First-principles data

HfTiO4 in P2/c, (001) surface, 5.0 Å film by DFT-PBEsol -> γ_surf 1.20 J m⁻²